rSCAN run on VMn3 (Pm-3m) finished: near-Fermi-level density of states (DOS, window half-width ≈ 0.2 eV) = 1.372 states/eV per atom, Fermi-surface average of vF = 3.721 10⁵ m/s